Computed values

Within r2SCANh, ThAuIn (#216) is found to have a calculated smallest valence-to-conduction band separation at the same k-point of 0.63 eV, a calculated band gap in the presence of spin-orbit coupling of 0.54 eV, a mass per unit volume of 11.07 g/cm3 and a formation energy with respect to competing phases of -104 meV per atom. Mg3Zn11O14 (#8) was studied in HSE06, where its calculated smallest valence-to-conduction band separation at the same k-point equals 3.12 eV. Nd8O9Se3 (#12) was studied in HSE06 (remark: 4f levels left out), where its calculated smallest valence-to-conduction band separation at the same k-point equals 3.80 eV. Within HSE06+D3, HgCdGeS4 (#7) is found to have a calculated smallest valence-to-conduction band separation at the same k-point of 2.69 eV, a calculated band gap in the presence of spin-orbit coupling of 2.67 eV, a mass per unit volume of 5.20 g/cm3 and a formation energy with respect to competing phases of 10 meV per atom.